## B-V2O5 [C2/c], +4.5% biaxial strain in the (010) plane, other dimensions held
r2SCAN results
energy relative to the unstrained cell: 39.14 meV/atom
mean in-plane stress, positive in tension: 12.01 GPa

## Rb2AuAgTe2 [C2/m]
optB88-vdW results
energy of formation: -0.66 eV/atom

## MgPd2SrZn [I-4m2]
r2SCAN results
resistivity times mean free path, ρλ (along c): 18.11 10⁻¹⁶ Ω m²

## F6NaRhSr [P312]
LDA results
energy of formation: -2.82 eV/atom